Simulation summary

formula  symmetry  system  functional  remark  result
vanadium trialuminide (VAl3)  I4/mmm  D0₂₂, (001)[010] shear, other stress components relaxed  r2SCAN meta-GGA  -  distance between the V-Al neighbours that the load stretches most (at 17.5% shear strain) 3.135 Å; distance between the V-Al neighbours that the load stretches most (at 21% shear strain) 3.224 Å
amorphous In-Ga-Zn oxide (In:Ga:Zn = 1:3:6)  -  Ga atom (with a share of the trapped electrons; neighbours O at 1.84, 1.87 and 1.90 Å; nearest metal In at 2.63 Å; 1.93 Å from the defect) at an O vacancy (charge 0; the missing O was bonded to 1 In, 1 Ga and 2 Zn; nearest metals In at 1.6 Å, Ga at 1.9 Å, Zn at 2.1 Å, Zn at 2.1 Å and Zn at 3.5 Å)  LAK on r2SCAN geometries  such values missed their lab check; a learned potential made the glass  quadrupole coupling C_Q of ⁷¹Ga 14.6 MHz; field-gradient asymmetry η 0.76
amorphous ternary oxide containing gallium and zinc in a mole ratio of 1 to 5  -  O atom (bonded to 1 Ga and 3 Zn; 3.34 Å from the defect) at interstitial H (charge -1; as H on metal; nearest metals Zn at 1.6 Å, Zn at 1.7 Å, Zn at 2.8 Å, Zn at 3.1 Å and Zn at 3.2 Å)  HSE06 on r2SCAN geometries  such values missed their lab check; a learned potential made the glass; usually not the lowest form at this charge; includes a lasting rearrangement of the glass; the sign means little, as η is near 1  quadrupole coupling C_Q of ¹⁷O 3.03 MHz
CH3CHCH3(ads) → CH3CCH3(ads) + H(ads) on NiSi(010) (Ni/Si termination, b < a < c)  -  -  harmonic transition-state theory on optB88-vdW//rev-vdW-DF2  the same calculation in rev-vdW-DF2 missed its lab check on barriers  log10 of the forward rate constant in s⁻¹ (200 °C) 2.6; log10 of the forward rate constant in s⁻¹ (300 °C) 4.4; log10 of the forward rate constant in s⁻¹ (400 °C) 5.8; log10 of the backward rate constant in s⁻¹ (300 °C, per site at unit coverages) 4.1